Relaxed structures from a DFT study of interstitial O near the interface of orthorhombic HfO2(100) on amorphous SiO2

They can include metastable forms and reference structures, such as a clean host or a free molecule. Learned potentials proposed many of the starting structures, and made any amorphous part.

A periodic cell (Hf50O175Si37, charge +1, net moment 1 μB), relaxed in r2SCAN:
262
Lattice="11.2608 0 0 0.0512 11.2991 0 0 0 25.829" pbc="T T T"
O 9.626 7.974 -0.002
O 11.14 10.229 0.021
O 6.691 1.076 0.132
O 2.854 6.015 0.148
O 4.915 7.648 0.206
O 9.256 1.897 0.295
O 0.321 6.757 0.316
O 7.219 8.839 0.273
O 4.835 4.127 0.42
O 2.429 10.912 0.38
Hf 2.399 1.832 0.932
Hf 9.066 4.105 0.934
Hf 1.074 4.95 0.931
Hf 3.529 9.286 1.064
Hf 11.24 8.576 1.165
Hf 6.794 10.689 1.242
Hf 5.868 2.78 1.341
Hf 4.605 5.873 1.257
Hf 10.416 0.606 1.423
Hf 8.185 7.371 1.393
O 8.745 10.689 1.745
O 4.215 1.58 1.783
O 10.859 3.675 1.832
O 6.543 6.163 1.855
O 1.841 8.407 1.879
O 0.942 1.081 2.449
O 7.668 3.308 2.406
O 2.015 3.382 2.43
O 5.324 10.043 2.404
O 9.891 7.892 2.541
O 3.224 5.555 2.644
O 8.854 5.576 2.564
O 4.148 7.875 2.635
O 6.459 1.007 2.712
O 10.996 10.181 2.658
O 0.722 6.09 2.937
O 5.291 3.955 3.041
O 7.48 8.591 3.011
O 3.016 10.658 3.024
O 9.763 1.603 3.114
Hf 4.593 0.498 3.589
Hf 0.263 2.827 3.594
Hf 7.026 5.077 3.619
Hf 2.413 7.284 3.583
Hf 9.236 9.648 3.691
Hf 7.912 1.798 3.996
Hf 3.413 4.037 3.986
Hf 10.265 6.269 3.99
Hf 5.626 8.546 3.951
Hf 1.255 10.833 3.961
O 3.475 1.935 4.465
O 10.295 4.203 4.506
O 5.792 6.477 4.463
O 1.247 8.738 4.483
O 8.044 11.032 4.512
O 0.501 1.277 5.026
O 7.266 3.542 5.039
O 9.527 8.062 5.037
O 5.039 10.309 5.029
O 2.739 5.79 5.089
O 1.668 3.521 5.204
O 8.431 5.785 5.187
O 3.918 8.043 5.239
O 10.665 10.332 5.223
O 6.144 1.283 5.302
O 9.109 1.995 5.748
O 4.629 4.222 5.719
O 0.174 6.498 5.711
O 6.893 8.766 5.708
O 2.434 11.019 5.731
Hf 4.544 6.305 6.233
Hf 0.091 8.589 6.214
Hf 2.298 1.778 6.262
Hf 9.084 4.051 6.253
Hf 6.826 10.841 6.254
Hf 10.32 0.612 6.584
Hf 5.815 2.856 6.627
Hf 1.369 5.103 6.62
Hf 8.071 7.361 6.552
Hf 3.639 9.634 6.599
O 10.912 3.97 7.145
O 6.381 6.154 7.073
O 1.926 8.48 7.111
O 8.641 10.697 7.122
O 4.118 1.689 7.197
O 0.822 1.123 7.597
O 9.874 7.903 7.608
O 7.583 3.461 7.677
O 3.153 5.626 7.667
O 5.418 10.185 7.681
O 8.755 5.642 7.8
O 4.283 7.935 7.845
O 11.033 10.152 7.76
O 1.999 3.354 7.894
O 6.527 1.157 7.958
O 0.773 6.206 8.338
O 9.718 1.849 8.351
O 5.242 3.914 8.428
O 7.476 8.332 8.383
O 3.076 10.739 8.383
Hf 2.497 7.376 8.845
Hf 9.225 9.569 8.776
Hf 0.188 2.866 8.9
Hf 6.907 5.228 8.861
Hf 4.754 0.599 8.955
Hf 10.185 6.348 9.139
Hf 1.212 10.76 9.126
Hf 7.871 2.086 9.269
Hf 3.416 3.991 9.315
Hf 5.633 8.646 9.27
O 1.201 8.692 9.632
O 8.631 0.182 9.686
O 5.649 6.554 9.679
O 10.267 4.314 9.801
O 7.655 10.475 9.874
O 3.526 1.912 9.967
O 0.549 1.191 10.107
O 2.708 5.778 10.227
O 9.539 8.085 10.214
O 10.683 10.259 10.329
O 5.042 10.388 10.338
O 7.233 3.743 10.409
O 8.379 5.919 10.363
O 3.838 8.127 10.491
O 6.235 1.403 10.601
O 1.585 3.495 10.588
O 11.241 6.513 11.007
O 9.114 2.234 11.127
O 4.604 4.248 11.05
O 2.221 10.812 11.098
O 6.801 8.774 11.215
Hf 4.417 6.345 11.404
Hf 0.129 8.605 11.415
Hf 2.158 1.547 11.48
Hf 9.027 4.237 11.475
Hf 10.041 0.436 11.592
Hf 1.233 5.234 11.829
Hf 8.267 7.444 11.774
Hf 6.595 10.919 11.763
Hf 5.891 3.047 12.108
O 6.342 6.25 12.164
Hf 3.333 9.481 12.247
O 1.823 8.205 12.27
O 8.436 11.066 12.369
O 10.819 3.978 12.494
O 0.314 1.484 12.617
O 2.997 5.791 12.805
O 3.439 1.024 12.94
O 9.841 8.16 12.855
O 10.934 10.3 12.9
O 8.772 5.794 12.975
O 6.025 1.253 13.131
O 4.587 7.705 13.121
O 1.906 3.308 13.232
O 7.45 3.793 13.236
O 5.114 10.343 13.166
Si 0.3 2.881 13.408
O 7.198 8.307 13.44
Si 6.043 7.161 13.516
O 4.552 3.439 13.592
O 0.785 5.855 13.741
Si 4.714 0.521 13.815
Si 10.296 9.266 13.986
Si 7.831 5.132 14.148
O 2.68 9.877 14.11
Si 2.261 6.133 14.293
Si 3.161 3.531 14.372
O 6.55 6.081 14.638
O 0.302 8.706 14.793
O 11.004 2.72 14.861
O 2.548 7.456 15.141
Si 1.877 8.936 15.132
O 9.136 9.571 15.075
O 2.883 4.909 15.157
O 4.704 0.697 15.431
O 2.816 2.37 15.452
O 8.719 4.953 15.471
O 0.365 0.309 15.929
Si 11.02 1.778 16.176
Si 4.039 1.864 16.381
O 9.482 7.345 16.405
O 4.99 3.188 16.533
O 9.462 1.588 16.56
Si 9.175 8.934 16.592
Si 9.403 5.763 16.718
O 1.807 9.538 16.651
O 10.803 5.024 17.056
Si 0.57 10.475 17.108
O 0.553 2.623 17.3
O 7.444 3.098 17.268
O 10.418 9.675 17.339
O 7.751 9.139 17.385
Si 5.993 3.603 17.737
Si 8.642 2.187 17.815
O 3.611 1.429 17.883
Si 11.054 3.802 18.112
O 6.06 5.175 18.143
O 8.602 5.565 18.086
O 0.845 0.002 18.46
O 8.003 0.962 18.635
O 9.684 3.101 18.668
Si 7.051 8.908 18.863
O 5.531 2.756 19.031
Si 7.314 5.812 18.995
O 5.437 9.045 19.143
Si 4.221 1.865 19.343
O 0.687 4.292 19.335
O 7.306 7.383 19.28
O 1.258 6.884 19.659
Si 8.408 0.098 19.934
O 7.772 9.943 19.872
Si 0.325 10.936 19.93
O 0.529 9.354 20.038
O 10.038 11.271 20.014
O 4.689 0.545 20.119
O 3.272 2.673 20.397
O 7.463 5.064 20.411
Si 1.158 5.423 20.355
O 3.064 8.719 20.388
Si 1.529 8.22 20.541
Si 4.672 8.775 20.572
O 2.627 5.119 20.925
O 1 0.461 21.097
O 7.955 0.912 21.227
O 5.076 4.368 21.183
O 5.18 7.421 21.309
Si 3.565 3.924 21.423
O 0.162 5.505 21.634
Si 4.682 0.172 21.7
Si 6.575 4.625 21.685
O 5.069 9.904 21.672
O 1.051 7.928 22.069
O 7.212 3.271 22.267
O 3.258 0.416 22.362
Si 7.223 1.674 22.407
Si 1.688 0.667 22.526
O 5.732 1.071 22.536
O 6.483 5.774 22.827
Si 0.429 6.608 22.796
Si 5.447 7.022 22.86
O 3.388 3.692 23.024
O 1.404 2.146 23.124
O 4.06 6.698 23.615
O 1.212 10.892 23.634
O 10.33 6.755 23.651
O 6.155 8.223 23.715
O 8.086 1.393 23.756
O 1.586 6.196 23.834
Si 2.522 2.85 24.106
Si 2.794 6.95 24.623
O 3.319 1.734 24.944
O 2.619 8.477 25.136
Si 7.893 1.916 25.243
Si 10.126 6.424 25.236
Si 5.854 8.68 25.215
Si 1.129 11.067 25.219
O 1.872 3.569 25.471
O 10.624 4.771 25.489
O 7.4 3.416 25.603
O 5.181 10.104 25.608
O 0.577 1.236 25.752
O 8.584 5.878 25.792

A periodic cell (Hf50O175Si37, charge +2), relaxed in r2SCAN:
262
Lattice="11.2608 0 0 0.0512 11.2991 0 0 0 25.829" pbc="T T T"
O 9.644 7.968 -0.001
O 11.154 10.227 0.029
O 6.697 1.078 0.136
O 2.859 6.005 0.128
O 4.914 7.653 0.22
O 9.259 1.909 0.305
O 0.334 6.76 0.324
O 7.226 8.841 0.267
O 4.837 4.148 0.416
O 2.453 10.926 0.355
Hf 2.382 1.837 0.965
Hf 9.063 4.103 0.951
Hf 1.077 4.961 0.987
Hf 3.566 9.332 1.13
Hf 11.253 8.581 1.178
Hf 6.803 10.692 1.243
Hf 5.866 2.785 1.34
Hf 4.615 5.887 1.278
Hf 10.415 0.609 1.427
Hf 8.187 7.374 1.397
O 8.751 10.694 1.741
O 4.209 1.587 1.785
O 10.861 3.677 1.844
O 6.552 6.167 1.855
O 1.862 8.416 1.869
O 7.661 3.309 2.412
O 2.008 3.375 2.441
O 5.324 10.044 2.405
O 0.946 1.077 2.451
O 9.891 7.895 2.54
O 3.185 5.552 2.618
O 8.855 5.577 2.566
O 6.453 1.013 2.711
O 4.157 7.865 2.65
O 10.999 10.181 2.662
O 0.714 6.1 2.933
O 5.281 3.985 3.025
O 7.48 8.598 3.004
O 3.021 10.651 3
O 9.764 1.603 3.116
Hf 4.603 0.505 3.607
Hf 0.254 2.825 3.616
Hf 7.03 5.079 3.63
Hf 2.421 7.283 3.603
Hf 9.237 9.651 3.698
Hf 7.911 1.798 4.004
Hf 3.412 4.043 3.992
Hf 10.259 6.274 4.001
Hf 5.637 8.545 3.969
Hf 1.258 10.833 3.972
O 3.476 1.941 4.462
O 10.297 4.207 4.511
O 5.795 6.482 4.464
O 1.251 8.739 4.478
O 8.04 11.034 4.509
O 0.501 1.274 5.029
O 7.261 3.542 5.04
O 9.525 8.064 5.037
O 5.038 10.309 5.035
O 2.742 5.79 5.082
O 1.668 3.52 5.209
O 8.433 5.782 5.187
O 3.913 8.043 5.241
O 10.671 10.333 5.223
O 6.136 1.283 5.297
O 9.11 1.997 5.745
O 4.629 4.223 5.715
O 0.182 6.503 5.704
O 6.894 8.77 5.705
O 2.446 11.02 5.72
Hf 4.545 6.309 6.249
Hf 0.087 8.59 6.222
Hf 2.298 1.778 6.273
Hf 9.079 4.054 6.266
Hf 6.825 10.845 6.266
Hf 10.315 0.613 6.593
Hf 5.812 2.86 6.635
Hf 1.363 5.103 6.629
Hf 8.07 7.36 6.559
Hf 3.645 9.631 6.617
O 10.91 3.972 7.146
O 6.385 6.149 7.07
O 1.916 8.492 7.122
O 8.645 10.697 7.114
O 4.116 1.692 7.203
O 0.822 1.121 7.598
O 9.879 7.9 7.608
O 7.581 3.463 7.678
O 3.147 5.622 7.661
O 5.424 10.187 7.701
O 8.757 5.644 7.805
O 4.275 7.927 7.84
O 11.032 10.148 7.764
O 1.995 3.354 7.901
O 6.527 1.158 7.95
O 9.717 1.859 8.345
O 0.766 6.212 8.336
O 5.241 3.913 8.427
O 7.482 8.334 8.353
O 3.074 10.75 8.374
Hf 2.501 7.36 8.848
Hf 9.225 9.559 8.777
Hf 0.184 2.877 8.909
Hf 6.91 5.232 8.873
Hf 4.755 0.602 8.965
Hf 1.214 10.773 9.123
Hf 10.175 6.355 9.163
Hf 7.867 2.088 9.273
Hf 3.422 3.987 9.326
Hf 5.664 8.644 9.296
O 8.634 0.188 9.66
O 5.63 6.548 9.667
O 1.22 8.695 9.655
O 10.275 4.327 9.816
O 7.668 10.476 9.873
O 3.53 1.913 9.978
O 0.541 1.198 10.109
O 2.714 5.769 10.225
O 9.537 8.091 10.227
O 10.681 10.267 10.321
O 7.227 3.74 10.406
O 8.369 5.931 10.374
O 4.97 10.398 10.381
O 3.825 8.122 10.496
O 6.244 1.377 10.592
O 1.587 3.487 10.589
O 11.276 6.533 11.007
O 9.109 2.232 11.123
O 4.61 4.242 11.056
O 6.749 8.755 11.099
O 2.215 10.824 11.071
Hf 4.437 6.338 11.422
Hf 0.086 8.626 11.416
Hf 2.153 1.548 11.487
Hf 9.004 4.253 11.493
Hf 10.038 0.447 11.585
Hf 1.226 5.216 11.817
Hf 8.188 7.479 11.822
Hf 6.603 10.862 11.757
Hf 5.894 3.019 12.102
Hf 3.42 9.515 12.143
O 6.344 6.248 12.167
O 1.848 8.261 12.254
O 8.446 11.029 12.354
O 10.814 3.972 12.494
O 0.305 1.473 12.62
O 2.983 5.789 12.791
O 3.437 0.957 12.931
O 9.83 8.155 12.857
O 10.93 10.283 12.89
O 8.747 5.775 12.978
O 6.035 1.219 13.117
O 4.598 7.689 13.12
O 1.897 3.284 13.233
O 7.456 3.756 13.217
O 5.123 10.311 13.185
Si 0.284 2.871 13.413
O 7.245 8.21 13.55
O 4.534 3.38 13.575
Si 6.056 7.146 13.563
O 0.785 5.856 13.736
Si 4.729 0.503 13.815
Si 10.279 9.258 13.988
O 2.629 9.815 14.015
Si 7.801 5.103 14.149
Si 2.268 6.109 14.288
Si 3.155 3.496 14.371
O 6.465 5.959 14.628
O 0.295 8.675 14.772
O 10.982 2.709 14.863
O 2.887 4.883 15.144
O 2.552 7.432 15.137
Si 1.865 8.897 15.104
O 9.159 9.612 15.094
O 4.699 0.68 15.428
O 2.805 2.341 15.452
O 8.706 4.946 15.464
O 0.359 0.309 15.932
Si 11 1.772 16.183
Si 4.035 1.848 16.383
O 9.48 7.349 16.379
O 4.977 3.179 16.521
O 9.446 1.574 16.576
Si 9.191 8.938 16.595
O 1.839 9.553 16.595
Si 9.392 5.768 16.699
O 10.792 5.027 17.04
Si 0.595 10.469 17.096
O 0.535 2.618 17.303
O 7.429 3.105 17.258
O 10.46 9.646 17.34
O 7.78 9.153 17.402
Si 5.978 3.615 17.722
Si 8.622 2.197 17.819
O 3.61 1.418 17.885
Si 11.038 3.81 18.101
O 6.048 5.188 18.123
O 8.592 5.588 18.071
O 0.962 11.262 18.457
O 7.968 0.989 18.655
O 9.666 3.12 18.661
Si 7.069 8.924 18.874
O 5.511 2.781 19.025
Si 7.301 5.824 18.977
O 5.454 9.085 19.151
Si 4.213 1.876 19.341
O 0.683 4.305 19.315
O 7.291 7.391 19.285
O 1.25 6.905 19.646
O 10.013 0.026 19.943
Si 8.426 0.114 19.93
O 7.804 9.951 19.885
Si 0.342 10.944 19.917
O 4.689 0.566 20.132
O 0.504 9.363 20.082
Si 1.154 5.438 20.329
O 3.256 2.682 20.394
O 7.448 5.062 20.388
O 3.061 8.74 20.368
Si 1.53 8.232 20.539
Si 4.67 8.8 20.564
O 2.626 5.14 20.902
O 1.014 0.467 21.094
O 8.007 0.907 21.25
O 5.069 4.365 21.202
O 5.175 7.441 21.3
Si 3.55 3.938 21.409
O 0.16 5.509 21.614
Si 4.69 0.191 21.709
Si 6.577 4.626 21.671
O 5.048 9.917 21.684
O 1.086 7.918 22.075
O 7.224 3.277 22.258
O 3.274 0.461 22.393
Si 7.249 1.681 22.404
Si 1.694 0.665 22.526
O 5.76 1.072 22.538
O 6.493 5.786 22.809
Si 0.436 6.6 22.779
Si 5.459 7.033 22.84
O 3.342 3.719 23.014
O 1.389 2.129 23.16
O 4.069 6.703 23.601
O 10.344 6.751 23.646
O 1.228 10.88 23.633
O 6.15 8.229 23.718
O 8.102 1.412 23.763
O 1.587 6.17 23.822
Si 2.501 2.875 24.104
Si 2.798 6.927 24.592
O 3.352 1.8 24.964
Si 7.897 1.925 25.247
Si 10.14 6.42 25.226
O 2.605 8.442 25.157
Si 5.852 8.679 25.218
Si 1.133 11.068 25.215
O 1.855 3.576 25.486
O 10.638 4.775 25.51
O 7.396 3.422 25.618
O 5.177 10.103 25.621
O 0.585 1.236 25.753
O 8.601 5.877 25.793

A periodic cell (Hf50O175Si37), relaxed in r2SCAN:
262
Lattice="11.2608 0 0 0.0512 11.2991 0 0 0 25.829" pbc="T T T"
O 9.631 7.978 0.002
O 11.146 10.228 0.018
O 6.689 1.079 0.133
O 2.86 6.016 0.166
O 4.921 7.641 0.212
O 9.255 1.902 0.298
O 0.326 6.762 0.323
O 7.222 8.843 0.274
O 4.835 4.133 0.425
O 2.432 10.917 0.385
Hf 2.397 1.838 0.944
Hf 9.064 4.112 0.946
Hf 1.074 4.953 0.95
Hf 3.535 9.296 1.089
Hf 11.245 8.582 1.174
Hf 6.795 10.694 1.249
Hf 4.609 5.873 1.281
Hf 10.415 0.611 1.431
Hf 5.864 2.785 1.355
Hf 8.189 7.376 1.4
O 8.745 10.695 1.742
O 4.213 1.583 1.784
O 10.857 3.67 1.832
O 6.55 6.164 1.858
O 1.845 8.41 1.884
O 0.945 1.082 2.448
O 7.667 3.309 2.414
O 2.011 3.388 2.43
O 5.323 10.045 2.402
O 9.893 7.896 2.543
O 8.859 5.578 2.558
O 4.154 7.876 2.638
O 6.453 1.014 2.714
O 3.225 5.559 2.665
O 10.994 10.186 2.655
O 0.724 6.088 2.936
O 5.286 3.966 3.043
O 7.481 8.595 3.01
O 3.019 10.654 3.021
O 9.759 1.6 3.119
Hf 4.595 0.5 3.607
Hf 0.262 2.828 3.606
Hf 7.025 5.081 3.628
Hf 2.421 7.289 3.602
Hf 9.234 9.656 3.702
Hf 7.906 1.793 4.014
Hf 3.408 4.044 4.012
Hf 10.269 6.269 3.996
Hf 5.632 8.553 3.965
Hf 1.255 10.831 3.967
O 3.468 1.938 4.463
O 10.299 4.201 4.506
O 5.798 6.487 4.467
O 1.244 8.733 4.487
O 8.025 11.031 4.505
O 0.501 1.279 5.022
O 9.524 8.064 5.032
O 5.038 10.308 5.023
O 7.253 3.543 5.051
O 2.719 5.799 5.11
O 1.662 3.523 5.213
O 8.434 5.773 5.163
O 3.912 8.04 5.228
O 10.681 10.332 5.212
O 6.136 1.283 5.31
O 4.608 4.226 5.723
O 0.149 6.487 5.724
O 6.892 8.777 5.72
O 2.429 11.027 5.727
O 9.104 1.997 5.757
Hf 0.071 8.592 6.232
Hf 2.292 1.782 6.276
Hf 9.07 4.053 6.26
Hf 4.534 6.312 6.262
Hf 6.818 10.853 6.297
Hf 8.061 7.338 6.537
Hf 10.321 0.609 6.584
Hf 1.347 5.1 6.646
Hf 3.612 9.615 6.599
Hf 5.817 2.873 6.652
O 6.385 6.084 7.04
O 8.701 10.72 7.043
O 1.909 8.462 7.109
O 4.094 1.717 7.204
O 10.891 3.914 7.151
O 0.817 1.124 7.611
O 9.859 7.914 7.607
O 5.333 10.19 7.638
O 7.608 3.438 7.707
O 3.136 5.623 7.679
O 8.778 5.626 7.783
O 4.281 7.92 7.84
O 11.005 10.143 7.768
O 6.475 1.216 7.929
O 1.972 3.362 7.916
O 0.755 6.208 8.346
O 7.485 8.157 8.346
O 9.697 1.709 8.422
O 5.24 3.938 8.432
O 3.032 10.748 8.381
Hf 9.136 9.572 8.774
Hf 0.164 2.856 8.925
Hf 6.924 5.244 8.869
Hf 2.504 7.389 8.854
Hf 4.729 0.585 8.963
O 7.22 10.417 9.008
Hf 1.177 10.788 9.125
Hf 10.161 6.377 9.157
Hf 7.861 2.02 9.291
Hf 3.414 4.005 9.319
Hf 5.707 8.688 9.325
O 1.183 8.728 9.617
O 5.657 6.562 9.681
O 10.258 4.307 9.808
O 8.075 11.187 9.908
O 3.496 1.915 9.951
O 0.55 1.214 10.146
O 2.716 5.793 10.232
O 9.544 8.115 10.211
O 10.567 10.348 10.303
O 7.25 3.719 10.391
O 8.384 5.932 10.379
O 4.953 10.424 10.407
O 3.857 8.139 10.487
O 6.148 1.432 10.607
O 1.583 3.511 10.6
O 11.262 6.539 10.996
O 6.905 8.882 11.048
O 9.093 2.15 11.094
O 4.605 4.252 11.055
O 2.168 10.818 11.108
Hf 4.447 6.364 11.416
Hf 0.131 8.636 11.393
Hf 2.172 1.555 11.485
Hf 9.001 4.238 11.473
Hf 10.089 0.442 11.686
Hf 6.649 10.917 11.735
Hf 1.237 5.252 11.818
Hf 8.207 7.51 11.833
Hf 5.883 3.03 12.093
O 6.365 6.286 12.145
O 1.834 8.232 12.238
Hf 3.375 9.503 12.2
O 8.467 11.078 12.446
O 10.816 3.963 12.485
O 0.34 1.484 12.676
O 3.007 5.794 12.8
O 3.478 0.995 12.914
O 9.877 8.155 12.852
O 10.986 10.282 12.913
O 8.769 5.761 12.961
O 6.068 1.247 13.136
O 4.623 7.706 13.12
O 5.174 10.332 13.15
O 1.919 3.311 13.238
O 7.474 3.751 13.199
Si 0.313 2.905 13.427
O 4.557 3.413 13.594
Si 6.087 7.161 13.557
O 7.297 8.183 13.569
O 0.8 5.846 13.746
Si 4.758 0.503 13.797
Si 10.332 9.241 13.991
Si 7.809 5.105 14.123
O 2.725 9.874 14.09
Si 2.282 6.13 14.286
Si 3.173 3.528 14.372
O 6.458 5.932 14.601
O 0.343 8.693 14.801
O 11.025 2.742 14.888
O 2.581 7.451 15.135
Si 1.923 8.936 15.109
O 9.202 9.602 15.093
O 2.897 4.905 15.159
O 4.721 0.69 15.417
O 2.822 2.364 15.451
O 8.707 4.956 15.455
O 0.384 0.316 15.946
Si 11.035 1.783 16.19
Si 4.054 1.853 16.363
O 9.503 7.346 16.398
O 4.998 3.183 16.522
O 9.476 1.587 16.575
Si 9.214 8.937 16.59
O 1.857 9.548 16.63
Si 9.399 5.762 16.691
O 10.795 5.014 17.044
Si 0.612 10.465 17.103
O 0.556 2.619 17.331
O 7.451 3.105 17.259
O 7.795 9.148 17.398
O 10.467 9.655 17.354
Si 5.997 3.61 17.72
Si 8.643 2.194 17.816
O 3.63 1.423 17.871
Si 11.047 3.81 18.115
O 6.062 5.183 18.132
O 8.602 5.576 18.069
O 0.956 11.271 18.468
O 7.988 0.979 18.643
O 9.677 3.112 18.676
Si 7.076 8.916 18.864
O 5.537 2.77 19.021
Si 7.318 5.818 18.98
O 5.459 9.057 19.147
Si 4.232 1.87 19.329
O 0.673 4.315 19.338
O 7.313 7.387 19.282
O 1.27 6.899 19.67
Si 8.423 0.11 19.929
O 7.792 9.951 19.881
Si 0.343 10.941 19.926
O 10.057 11.297 19.958
O 4.705 0.553 20.11
O 0.521 9.36 20.084
O 3.28 2.675 20.385
O 7.464 5.066 20.396
Si 1.161 5.435 20.36
O 3.073 8.738 20.38
Si 1.542 8.231 20.558
Si 4.684 8.786 20.571
O 2.63 5.115 20.922
O 0.993 0.474 21.103
O 7.996 0.911 21.241
O 5.079 4.37 21.181
O 5.177 7.431 21.314
Si 3.569 3.921 21.42
O 0.172 5.517 21.644
Si 4.689 0.184 21.692
Si 6.581 4.63 21.674
O 5.076 9.916 21.671
O 1.087 7.925 22.088
O 3.264 0.434 22.347
O 7.225 3.276 22.25
Si 7.241 1.68 22.405
Si 1.693 0.678 22.53
O 5.748 1.08 22.521
O 6.491 5.781 22.814
Si 0.448 6.61 22.814
Si 5.448 7.024 22.864
O 3.392 3.686 23.02
O 1.405 2.156 23.125
O 4.067 6.688 23.622
O 1.228 10.9 23.638
O 10.345 6.764 23.659
O 6.154 8.226 23.72
O 8.088 1.408 23.762
O 1.601 6.187 23.849
Si 2.523 2.856 24.114
Si 2.806 6.949 24.642
O 3.316 1.735 24.944
O 2.63 8.478 25.139
Si 10.132 6.429 25.246
Si 5.853 8.679 25.224
Si 1.135 11.072 25.225
Si 7.891 1.923 25.253
O 1.876 3.577 25.474
O 10.626 4.777 25.497
O 7.398 3.423 25.609
O 5.181 10.103 25.611
O 0.578 1.24 25.752
O 8.586 5.884 25.79
